DFT results

HSE06 hybrid DFT gives Ga_Zn–V_Zn in zincite (ZnO) (charge 0, spin 1/2, about C1 symmetry, nucleus: Zn with 4 O at 1.93 to 2.00 Å, 2.0 Å from the atom with the most spin) a zinc-67 nuclear quadrupole coupling constant (NQCC) of 17.2 MHz, an asymmetry parameter of the electric-field-gradient (EFG) tensor of 0.48, a local spin population from Voronoi analysis of 0.005 electrons, a s-projected spin magnetization within the atom's PAW sphere of -0.005 electrons, an atomic p spin population ρ_p (PAW sphere) of -0.006 electrons and a d-orbital spin population in the atom's PAW sphere of 0.016 electrons.

PBEsol ΔSCF on r2SCAN geometries predicts that a Zr atom (bonded to 5 O at 2.11 to 2.31 Å and 1 W at 3.58 Å; 2.1 Å into the orthorhombic Hf0.5Zr0.5O2 from the electrode's outer plane that the polarization points away from) in a stack of orthorhombic Hf0.5Zr0.5O2 between W(001) electrodes (remark: atoms' shifts narrowly missed their lab check; one small model of the interface; a final state screened by an electron from the metal, up to 1 eV under the poorly screened one; the oxide's binding energies are probably too high) has an E_B^F(Zr 3d, solid) − E_B^V(Zr 3d, ZrF4 gas) of -10.05 eV.

r2SCAN+rVV10 gives a surface O atom (bonded to H and 3 Al; 0.1 Å below the adsorbate-free surface's top heavy atom) beside reacted H2Se (split into HSe (on Al) and H (on O)) on pristine α-Al2O3(0001) (adsorbate coverage of 0.73 per nm²) (remark: other products may be lower) a bond length d(O-H) of 0.97 Å, a minimum bond distance r_min(O–Al) of 1.89 Å and a longest O–Al bond length of 2.07 Å.

optB88-vdW//rev-vdW-DF2 gives TiI3/C54-TiSi2(131) (Si/Ti-terminated, axis convention a < b < c) (remark: the same calculation in rev-vdW-DF2 missed its lab check) an E_ads (negative if bound) of -4.57 eV and a reaction energy of formation from solid titanium, gaseous HI and gaseous H2 of -7.19 eV.

r2SCAN meta-GGA gives an In atom (bonded to 5 O; to 6 O without the defect; 2.35 Å from the defect) at an O vacancy holding one H (charge +1; as H on metal; the missing O was bonded to 2 In and 1 Zn; nearest metals Zn at 1.9 Å, In at 2.1 Å, In at 2.3 Å, Ga at 3.2 Å and Ga at 3.3 Å) in a-InGaZnO4 obtained at a quenching rate of 270 K ps⁻¹ (remark: such values missed their lab check, which had only other elements; a learned potential made the glass) a ¹¹⁵In NMR quadrupolar coupling parameter C_Q of 222 MHz and an EFG tensor asymmetry of 0.40.

HSE06 hybrid DFT predicts that a vacancy of Ge next to interstitial O in diamond-cubic Ge (Fd-3m) (at the measured lattice, charge -1, spin 1/2, about Cs symmetry, nucleus: Ge with 3 Ge at 2.46 to 2.55 Å, 3.19 Å from the atom with the most spin) (remark: probably depends on the cell's size; sensitive to the k-mesh; the isotropic part lacks core polarization) has a smallest-magnitude principal value of the ⁷³Ge hyperfine tensor of -242 MHz, a germanium-73 hyperfine tensor eigenvalue with the middle absolute value of -244 MHz and a germanium-73 hyperfine interaction along the principal axis of strongest coupling of -262 MHz.

optB88-vdW//rev-vdW-DF2 gives OH* → H* + O* on Si-terminated Mo5Si3(110) (remark: not checked against measurements) an energy of reaction with all species adsorbed separately of -0.72 eV.

r2SCAN+rVV10 gives the reaction Si-F + NH3 → Si-NH2 + HF of one molecule with one Si-F bond in fluorine-doped silicate glass (SiOF) with 7 at% F (Si36F8O68 supercell) (at one 1.58 Å bond picked for a low product, with the attacked Si bonded to 1 F and 3 O, and the leaving F to 1 Si, with the molecule beside it, before it reacts) (remark: the glass is a bond-switching model) a Si(attacked)–F(leaving) distance of 1.68 Å, an interatomic distance from the attacked Si center to the N of the reacting molecule of 1.90 Å, a distance between the N of the molecule and the transferred H of 1.02 Å and a d(F_leaving–H_transferred) of 2.24 Å.